Simulation summary

According to HSE, Ag (Im3̄m) (under an applied pressure of 2 GPa) has a near-Fermi-level density of states (DOS, window half-width ≈ 0.2 eV) of 0.249 states/eV per atom, an average electron speed at the Fermi level of 15.82 10⁵ m/s, a second-order elastic constant C11 of 90.71 GPa, a second-order elastic constant C12 of 96.03 GPa and a second-order elastic constant C44 of 61.71 GPa.

According to BEEF-vdW, Cu3 In2 (C2/m) has a near-Fermi-level density of states (DOS, window half-width ≈ 0.2 eV) of 0.253 states/eV per atom.

According to MVS, Ag1 Pt8 (I4/mmm) has a near-Fermi-level density of states (DOS, window half-width ≈ 0.2 eV) of 1.012 states/eV per atom.

At the GGA-PBEsol level, Ge2 Mg1 Sc2 (P4/mbm) (strained +2.25% in shear between [001] and [110]) shows a near-Fermi-level density of states (DOS, window half-width ≈ 0.2 eV) of 0.348 states/eV per atom, a ΔE vs. the undeformed cell of 2.450 meV per atom and a shear stress τ of 1.849 GPa.

According to HSE, C1 O2 (Fm3̄m) has a near-Fermi-level density of states (DOS, window half-width ≈ 0.2 eV) of 0.426 states/eV per atom and an average electron speed at the Fermi level of 4.651 10⁵ m/s.

At the GGA-PBEsol level, Ni3 S4 Sn1 (P4̄3m) shows a near-Fermi-level density of states (DOS, window half-width ≈ 0.2 eV) of 0.889 states/eV per atom, a modulus of rigidity (Hill average) of 28.92 GPa, a polycrystalline Young's modulus (Hill) of 74.87 GPa, a second-order elastic constant C11 of 107.5 GPa, a second-order elastic constant C12 of 37.34 GPa and a second-order elastic constant C44 of 25.41 GPa.

According to r2SCAN+rVV10, Co7 Rh1 (P6̄m2) has a near-Fermi-level density of states (DOS, window half-width ≈ 0.2 eV) of 0.777 states/eV per atom, a spin polarization near E_F of -63.02 % and a maximum local spin moment of 1.933 Bohr magnetons.

At the r²SCAN level, Sc4RhCo2Hg (R-3m) (+2.4% biaxial strain in the (0001) plane) shows a near-Fermi-level density of states (DOS, window half-width ≈ 0.2 eV) of 0.635 states/eV per atom, a spin polarization near E_F of -8.24 % and a maximum local spin moment of 1.680 Bohr magnetons.

At the r²SCAN level, Cd2 Pb2 S3 Se1 (P4/mmm) shows a near-Fermi-level density of states (DOS, window half-width ≈ 0.2 eV) of 0.098 states/eV per atom.

At the r²SCAN level, Al2 Co1 Hf2 Ir2 Ni1 (P4̄m2) shows a near-Fermi-level density of states (DOS, window half-width ≈ 0.2 eV) of 0.414 states/eV per atom, a spin polarization near E_F of 32.89 %, a modulus of rigidity (Hill average) of 73.77 GPa, a polycrystalline Young's modulus (Hill) of 197.0 GPa, a second-order elastic constant C11 of 318.4 GPa and a second-order elastic constant C12 of 113.7 GPa.

At the r²SCAN level, Zr6NiSn2 (P-62m) shows a near-Fermi-level density of states (DOS, window half-width ≈ 0.2 eV) of 0.889 states/eV per atom.

At the vdW-DF3-opt1 level, Cu1 Pd1 Ta4 (P4/mmm) (remark: doubtful) shows a near-Fermi-level density of states (DOS, window half-width ≈ 0.2 eV) of 0.955 states/eV per atom.

According to WC, Pd5 Ti3 (P4/mmm) (uniaxially strained by +1.2% along [100]) has a near-Fermi-level density of states (DOS, window half-width ≈ 0.2 eV) of 0.697 states/eV per atom.

At the OFR2 level, V4Mn (I4/m) shows a near-Fermi-level density of states (DOS, window half-width ≈ 0.2 eV) of 1.089 states/eV per atom.

According to SCAN, Cr1 Hf2 Zn1 (P4/mmm) has a near-Fermi-level density of states (DOS, window half-width ≈ 0.2 eV) of 0.968 states/eV per atom and an average electron speed at the Fermi level of 3.162 10⁵ m/s.

According to GGA-PBEsol, Hf1 Pd1 (P4/nmm) (+3% equibiaxial strain in (110), other strain components zero) has a near-Fermi-level density of states (DOS, window half-width ≈ 0.2 eV) of 0.938 states/eV per atom, an average electron speed at the Fermi level of 2.392 10⁵ m/s, a ΔE vs. the undeformed cell of 31.48 meV per atom and an avg. in-plane stress (+ = tension) of 9.206 GPa.

At the r2SCAN+D3(BJ) level, rock-salt InTe shows a near-Fermi-level density of states (DOS, window half-width ≈ 0.2 eV) of 0.458 states/eV per atom and an average electron speed at the Fermi level of 9.906 10⁵ m/s.

According to optB88-vdW, Cu2 Ga5 Ti1 (I4/mmm) (+1% (001) biaxial strain) has a near-Fermi-level density of states (DOS, window half-width ≈ 0.2 eV) of 0.340 states/eV per atom.

According to rSCAN, Co1 Ga2 Hf6 (P6̄2m) (under an applied pressure of 4 GPa) has a near-Fermi-level density of states (DOS, window half-width ≈ 0.2 eV) of 0.993 states/eV per atom.

At the r²SCAN level, O1 Si1 V3 (Cmcm) shows a near-Fermi-level density of states (DOS, window half-width ≈ 0.2 eV) of 0.584 states/eV per atom.

According to SCAN, Ca1 Ni1 Si2 (P6₃/mmc) has a near-Fermi-level density of states (DOS, window half-width ≈ 0.2 eV) of 0.292 states/eV per atom.

According to GGA-PBEsol, Co4 Ga3 In1 La2 (P4̄m2) (uniaxially strained by -0.5% along [001]) has a near-Fermi-level density of states (DOS, window half-width ≈ 0.2 eV) of 0.648 states/eV per atom, a ΔE vs. the undeformed cell of 0.150 meV per atom and a uniaxial stress (tension positive) of -0.445 GPa.

According to GGA-PBEsol, Ni1 Pt1 Ru1 V1 (Pmmm) has a near-Fermi-level density of states (DOS, window half-width ≈ 0.2 eV) of 0.953 states/eV per atom and an average electron speed at the Fermi level of 2.738 10⁵ m/s.

At the rMS-RPBEl level, Cu1 Ga1 Te2 (Pm) (+0.8% (001) biaxial strain) shows a near-Fermi-level density of states (DOS, window half-width ≈ 0.2 eV) of 0.034 states/eV per atom.

According to r²SCAN, B1 Ti1 (Pnma) (-1.2% (010) biaxial strain) has a near-Fermi-level density of states (DOS, window half-width ≈ 0.2 eV) of 0.449 states/eV per atom, a ΔE vs. the undeformed cell of 5.227 meV per atom and an avg. in-plane stress (+ = tension) of -6.754 GPa.

At the GGA-PBEsol level, Cd3 Ga5 Mg1 (Fmm2) (strained +2.4% in shear between [100] and [001]) shows a near-Fermi-level density of states (DOS, window half-width ≈ 0.2 eV) of 0.360 states/eV per atom, a ΔE vs. the undeformed cell of 0.444 meV per atom and a shear stress τ of 0.368 GPa.

At the GGA-PBEsol level, Ir (+3% (110) biaxial strain) shows a near-Fermi-level density of states (DOS, window half-width ≈ 0.2 eV) of 0.989 states/eV per atom, an average electron speed at the Fermi level of 7.335 10⁵ m/s, a ΔE vs. the undeformed cell of 60.37 meV per atom and an avg. in-plane stress (+ = tension) of 21.52 GPa.

At the r²SCAN level, Cu4 Ni1 Pt2 (R3m) shows a near-Fermi-level density of states (DOS, window half-width ≈ 0.2 eV) of 0.525 states/eV per atom, a spin polarization near E_F of -31.71 % and a maximum local spin moment of 0.921 Bohr magnetons.

According to rVV10, Fe1 Ni1 Sb2 Zr4 (Pm) (lattice parameters set to Zr₄FeNiAs₂ values) has a near-Fermi-level density of states (DOS, window half-width ≈ 0.2 eV) of 0.812 states/eV per atom.

According to r²SCAN, IrPtGe2Si2 (R-3m) (+2.4% biaxial strain in the (0001) plane, other dimensions held) has a near-Fermi-level density of states (DOS, window half-width ≈ 0.2 eV) of 0.213 states/eV per atom and an avg. in-plane stress (+ = tension) of 7.443 GPa.

At the optB88-vdW level, C1 Y3 (R3̄m) shows a near-Fermi-level density of states (DOS, window half-width ≈ 0.2 eV) of 1.115 states/eV per atom and an average electron speed at the Fermi level of 1.880 10⁵ m/s.

According to GGA-PBEsol, Ag1 Pd1 Rh1 Zr1 (Pmmm) has a near-Fermi-level density of states (DOS, window half-width ≈ 0.2 eV) of 0.210 states/eV per atom, an average electron speed at the Fermi level of 3.921 10⁵ m/s, a modulus of rigidity (Hill average) of 86.16 GPa, a polycrystalline Young's modulus (Hill) of 224.1 GPa, a Poisson's ratio from the Hill-averaged bulk and shear moduli of 0.300 and a longitudinal acoustic velocity (polycrystalline average) of 5.319 km/s.